Computed values

compound, symmetry, case, method, remark, result
Rh3In4, R-3m, "(10-11) facet, 11.5 Å thick", DFT-r2SCAN, -, average DOS within approximately ±0.2 eV of the Fermi level 0.602 states/eV per atom
AuAg6Zn2, -, "film with its surfaces parallel to the (110) planes, roughly 11 angstroms thick, using the ordered phase's crystallographic axes, outermost silver atoms replaced by palladium", DFT (LDA), -, average DOS within approximately ±0.2 eV of the Fermi level 0.279 states/eV per atom
Ca2Al3, Fdd2, "(100) facet, 5.1 Å thick", DFT (LDA), -, average DOS within approximately ±0.2 eV of the Fermi level 0.601 states/eV per atom
AgCuNiSn, Ama2, "(010) facet, 8.9 Å thick", TASK, doubtful, average DOS within approximately ±0.2 eV of the Fermi level 0.442 states/eV per atom
InSb-IV, Cmcm, "(110) surface, 4.3 Å film", MS1, "doubtful: the cells may differ in a second way, such as a distortion that only some of them made, so their differences needn't come from the stated change", average DOS within approximately ±0.2 eV of the Fermi level 0.506 states/eV per atom
PuRu, Pm-3m, "(110) facet, 9.4 Å thick", DFT-PBEsol, doubtful, average DOS within approximately ±0.2 eV of the Fermi level 2.805 states/eV per atom; spin polarization P close to the Fermi level 74.12 %; largest local spin magnetic moment μ_spin 4.810 Bohr magnetons
Au4Al, Cmmm, -, DFT-HSE06, -, average DOS within approximately ±0.2 eV of the Fermi level 0.244 states/eV per atom
CaZnGa3, I-4m2, "(100) facet, 8.3 Å thick", HSE12, -, average DOS within approximately ±0.2 eV of the Fermi level 0.288 states/eV per atom
LaGa2Si2, P-3m1, "(11-20) surface, 12.8 Å film", r2SCAN+SOC, -, average DOS within approximately ±0.2 eV of the Fermi level 0.470 states/eV per atom
Y5Bi4Te, I4/m, -, DFT-PBEsol, -, average DOS within approximately ±0.2 eV of the Fermi level 0.225 states/eV per atom; Voigt–Reuss–Hill shear modulus 35.03 GPa; modulus of elasticity (Hill average) 88.31 GPa; elastic modulus C11 135.7 GPa; elastic modulus C12 32.50 GPa; elastic modulus C13 15.39 GPa
W6Mo, C2/m, "(110) facet, 8.7 Å thick", DFT-r2SCAN, -, average DOS within approximately ±0.2 eV of the Fermi level 0.719 states/eV per atom
MgYGe, I4/mmm, -, DFT-PBEsol, -, average DOS within approximately ±0.2 eV of the Fermi level 0.346 states/eV per atom; Voigt–Reuss–Hill shear modulus 54.19 GPa; modulus of elasticity (Hill average) 129.6 GPa; elastic modulus C11 134.0 GPa; elastic modulus C12 58.67 GPa; elastic modulus C13 22.94 GPa
Nb2WTiC4, R3m, -, DFT-PBEsol, -, average DOS within approximately ±0.2 eV of the Fermi level 0.349 states/eV per atom; Voigt–Reuss–Hill shear modulus 214.3 GPa; modulus of elasticity (Hill average) 526.5 GPa; elastic modulus C11 599.5 GPa; elastic modulus C12 166.2 GPa; elastic modulus C13 205.1 GPa
AuSnSb2, Cmmm, "(100) facet, 8.8 Å thick", DFT (LDA), doubtful, average DOS within approximately ±0.2 eV of the Fermi level 0.801 states/eV per atom
PtSi2, Pnnm, "(001) facet, 12.5 Å thick", DFT-PBEsol, -, average DOS within approximately ±0.2 eV of the Fermi level 0.526 states/eV per atom
InAu2Sb, R-3m, "(11-20) facet, 4.2 Å thick", HISS, doubtful, average DOS within approximately ±0.2 eV of the Fermi level 0.203 states/eV per atom